delafossite-type copper tantalum nitride, holes in the valence band; HSE06 + spin-orbit coupling; thermoelectric power at 300 K and a carrier density of 1e+18 cm⁻³ 361 μV K⁻¹; thermoelectric power at 300 K and a carrier density of 1e+19 cm⁻³ 176 μV K⁻¹; thermoelectric power at 300 K and a carrier density of 1e+20 cm⁻³ 83 μV K⁻¹; thermoelectric power at 300 K and a carrier density of 1e+21 cm⁻³ 98 μV K⁻¹
CdIn2SiAs4 in No. 121, holes in the valence band; HSE06 + spin-orbit coupling; thermoelectric power at 300 K and a carrier density of 1e+18 cm⁻³ 449 μV K⁻¹; thermoelectric power at 300 K and a carrier density of 1e+19 cm⁻³ 264 μV K⁻¹; thermoelectric power at 300 K and a carrier density of 1e+20 cm⁻³ 121 μV K⁻¹; thermoelectric power at 300 K and a carrier density of 1e+21 cm⁻³ 44 μV K⁻¹